DFT results

Compound; Space group; System; Method; Remark; Result
tetragonal HfZr2Cu; P4/mmm; -; DFT (r2SCAN); -; "density of states within about 0.2 eV of the Fermi level 0.739 states/eV per atom; shear modulus (Hill average) 48.29 GPa; Young's modulus (Hill average) 126.5 GPa; elastic constant C11 182.6 GPa; elastic constant C12 57.52 GPa; elastic constant C13 91.96 GPa"
Hf5IrGa2; I4/mmm; -; MS-B86bl; -; density of states within about 0.2 eV of the Fermi level 0.735 states/eV per atom
Ti4W5; P-3m1; -; DFT (PBEsol); -; density of states within about 0.2 eV of the Fermi level 1.326 states/eV per atom
trigonal Sc3TiSn2N2; P3m1; +1.6% (0001) biaxial strain; vdW-DF-cx; -; density of states within about 0.2 eV of the Fermi level 0.432 states/eV per atom
tetragonal Fe2PtB2; P4/mbm; -; hybrid DFT (HSE06); -; "density of states within about 0.2 eV of the Fermi level 0.252 states/eV per atom; spin polarisation near the Fermi level -47.19 %; largest spin moment on one atom 2.971 μB"
CoIr3; Pm-3m; -2.4% biaxial strain in the (001) plane; WC; -; "density of states within about 0.2 eV of the Fermi level 1.385 states/eV per atom; mean Fermi velocity 4.098 10⁵ m/s"
rhombohedral Cd6Co; R-3; -; DFT (LDA); -; "density of states within about 0.2 eV of the Fermi level 0.590 states/eV per atom; largest spin moment on one atom 0.784 μB"
orthorhombic plutonium; Fddd; -; DFT (LDA); -; "density of states within about 0.2 eV of the Fermi level 2.083 states/eV per atom; mean Fermi velocity 2.486 10⁵ m/s"
monoclinic PbCaFeN2; C2/m; -; BEEF-vdW; -; "density of states within about 0.2 eV of the Fermi level 0.392 states/eV per atom; spin polarisation near the Fermi level 25.69 %; largest spin moment on one atom 1.505 μB"
trigonal Ti5Mo4; P-3m1; -1.2% (10-10) biaxial strain; HSE03; -; "density of states within about 0.2 eV of the Fermi level 0.855 states/eV per atom; energy relative to the unstrained cell 3.938 meV/atom; mean in-plane stress, positive in tension -3.249 GPa"
cubic Ti7FeN2; Fm-3m; -; AM05; not the ground state; "density of states within about 0.2 eV of the Fermi level 0.887 states/eV per atom; spin polarisation near the Fermi level 19.25 %; largest spin moment on one atom 2.207 μB"
CaNi4Sb2; R-3m; -; DFT (LDA); -; density of states within about 0.2 eV of the Fermi level 0.595 states/eV per atom
tetragonal Y2Zn2Cd; P4/mbm; -; vdW-DF-cx; doubtful; density of states within about 0.2 eV of the Fermi level 0.893 states/eV per atom
PtSi4; Ccce; at 5 GPa; SCAN; -; density of states within about 0.2 eV of the Fermi level 0.093 states/eV per atom
Fe2PtCo3Ir2; Pmmm; -; mTASK; -; "density of states within about 0.2 eV of the Fermi level 0.562 states/eV per atom; spin polarisation near the Fermi level -49.30 %; largest spin moment on one atom 3.308 μB"
Pb7Bi2; P-31m; -2.4% biaxial strain in the (0001) plane, other dimensions held; DFT (r2SCAN); doubtful: the k-mesh, or the interpolation on it, may be too coarse; "density of states within about 0.2 eV of the Fermi level 0.599 states/eV per atom; energy relative to the unstrained cell 12.82 meV/atom; mean in-plane stress, positive in tension -2.737 GPa"
tetragonal Hf2Ir2Co2InGa; P-4m2; -2% (001) biaxial strain; DFT (PBEsol); -; "density of states within about 0.2 eV of the Fermi level 0.648 states/eV per atom; energy relative to the unstrained cell 13.19 meV/atom; mean in-plane stress, positive in tension -6.498 GPa"
hexagonal Ba2PtCuSb2; P-6m2; -; DFT (PBEsol); -; "density of states within about 0.2 eV of the Fermi level 0.456 states/eV per atom; shear modulus (Hill average) 27.72 GPa; Young's modulus (Hill average) 71.69 GPa; elastic constant C11 115.9 GPa; elastic constant C12 64.71 GPa; elastic constant C13 28.59 GPa"
tetragonal BaSrFe2O6; P4/mmm; shear strain of +2.25% between the [001] and [100] directions; vdW-DF; -; "density of states within about 0.2 eV of the Fermi level 0.222 states/eV per atom; largest spin moment on one atom 2.912 μB"
Hf8Cr; I4/mmm; -; mBEEF; -; density of states within about 0.2 eV of the Fermi level 1.436 states/eV per atom
Nb4CrCuB4; P4/m; -; DFT (LDA); -; density of states within about 0.2 eV of the Fermi level 0.238 states/eV per atom
ZrFeCo4; F-43m; -; DFT (PBEsol); -; "density of states within about 0.2 eV of the Fermi level 1.071 states/eV per atom; spin polarisation near the Fermi level -63.08 %; largest spin moment on one atom 2.799 μB"
tetragonal TaZnAl2; I4/mmm; -; DFT (PBEsol); -; "density of states within about 0.2 eV of the Fermi level 0.402 states/eV per atom; mean Fermi velocity 4.786 10⁵ m/s; shear modulus (Hill average) 90.55 GPa; Young's modulus (Hill average) 223.5 GPa; elastic constant C11 214.8 GPa; elastic constant C12 142.1 GPa"
tetragonal CaScSb2; I4/mmm; -; DFT (r2SCAN); -; "density of states within about 0.2 eV of the Fermi level 0.716 states/eV per atom; shear modulus (Hill average) 22.15 GPa; Young's modulus (Hill average) 55.26 GPa; elastic constant C11 67.04 GPa; elastic constant C12 27.40 GPa; elastic constant C13 18.62 GPa"